First-principles data

- threefold-coordinated Si with back bonds to one Ge, one O and one Si near the interface of HfO2/SiO2 on Si-strained Si0.75Ge0.25(001), 0.6 Å into the Si0.75Ge0.25 from interface 1, the upper (001) face of Si0.75Ge0.25 against SiO2, total charge 0, reaction: Si-H + H2S → Si-SH + H2: r2SCAN + harmonic transition-state theory (remark: one path at one site in one model; an end point may not be fully relaxed; the products have a lower arrangement; only H's modes are counted; no tunnelling; not checked against measurements) factor by which the reverse reaction is faster with hydrogen than with deuterium at 125 °C 2.0, factor by which the reverse reaction is faster with hydrogen than with deuterium at 400 °C 2.0